We ran HSE06 hybrid DFT on the (100) surface of CoPSe (P21/c) (5.5 Å film) (remark: doubtful: it includes the strain energy of another functional's geometry) and found that its surface energy is 0.73 J/m2. We ran GGA-PBEsol on phosphorus on the carbon site (next to 3 Si and 1 W) in WSi$_5$C$_6$ (P2) (substitution level 1/12) and found that its density of states within about 0.4 eV of the Fermi level is 0.329 states/eV per atom.